Computed values

cubic GaP, (Vac_P–H_i) defect complex, in the q = 0 charge state by r²SCAN (remark: such values missed their lab check, which had only other elements; one k-point can split like atoms by about 0.3 eV) → initial-state P 2p binding-energy shift from the perfect crystal (one atom 3.7 Å from the defect's centre) 0.17 eV, initial-state P 2p binding-energy shift from the perfect crystal (one atom 3.8 Å from the defect's centre) 0.19 eV, initial-state Ga 2p binding-energy shift from the perfect crystal (mean over 2 atoms 4.0 Å from the defect's centre) -0.04 eV, initial-state P 2p binding-energy shift from the perfect crystal (one atom 4.3 Å from the defect's centre) -0.13 eV, initial-state Ga 2p binding-energy shift from the perfect crystal (mean over 2 atoms 5.2 Å from the defect's centre) -0.20 eV
cubic InP [F-43m], (P_In–P_In) defect complex, in the q = +2 charge state by r²SCAN (remark: such values missed their lab check, which had only other elements; one k-point can split like atoms by about 0.3 eV) → initial-state P 2p binding-energy shift from the perfect crystal (one atom 0.9 Å from the defect's centre) 0.89 eV, initial-state P 2p binding-energy shift from the perfect crystal (one atom 2.3 Å from the defect's centre, the lower in value of 2 sorts there) 2.21 eV, initial-state P 2p binding-energy shift from the perfect crystal (one atom 2.3 Å from the defect's centre, the higher in value of 2 sorts there) 2.97 eV, initial-state P 2p binding-energy shift from the perfect crystal (mean over 2 atoms 3.2 Å from the defect's centre, the lower in value of 2 sorts there) 1.15 eV, initial-state P 2p binding-energy shift from the perfect crystal (mean over 2 atoms 3.2 Å from the defect's centre, the higher in value of 2 sorts there) 1.25 eV, initial-state In 3d binding-energy shift from the perfect crystal (mean over 2 atoms 3.3 Å from the defect's centre) 0.56 eV